Simulation summary

At the DFT-r2SCAN level, ordered Cs0.5Rb0.5TcO4 [#166] shows a ΔH_f of -1.8 eV per atom.
According to DFT-r2SCAN, CoPd5 [#155] has a Co magnetic moment of 2.41 Bohr magnetons.
At the DFT-r2SCAN level, Ti2CuGa [P4/mmm] shows a V/N of 15 Å^3/atom.
At the DFT-r2SCAN level, Ti4Co5Al [P4/mmm] shows a Ti 3d projected DOS at the Fermi level (states/eV per Ti atom) of 0.67, a Co 3d projected DOS at the Fermi level (states/eV per Co atom) of 0.22 and an Al 3p projected DOS at the Fermi level (states/eV per Al atom) of 0.20.
At the r²SCAN+rVV10 level, Br8CsInPb2 [#2] shows an In–Br nearest-neighbor distance of 2.67 Å, a Pb–Br nearest-neighbor distance of 2.87 Å and a Cs–Br nearest-neighbor distance of 3.59 Å.
At the DFT-r2SCAN level, Ca2Ga3Pt4Si [#115] shows a per-atom electron population of the occupied Si(3p) states of 2.9 and a centroid of the occupied Si 3p PDOS (E_F = 0) of -3.92 eV.
According to r²SCAN+U, CoF8Fe2 [#121] has a principal component of the electric field gradient at the cobalt site of 4.57 ×10²¹ V/m², a η of the EFG at Co of 0.00, a magnitude of e²qQ/h at the Co site of 46.4 MHz, a highest pure quadrupole resonance frequency of cobalt of 9.95 MHz, a principal component of the electric field gradient at the iron site of -2.22 ×10²¹ V/m² and a η of the EFG at Fe of 0.73.
At the DFT-r2SCAN level, Ag3AlMgZn [#63] shows an Ag 4d projected DOS at the Fermi level (states/eV per Ag atom) of 0.037, a Zn 3d projected DOS at the Fermi level (states/eV per Zn atom) of 0.007 and an Al 3p projected DOS at the Fermi level (states/eV per Al atom) of 0.53.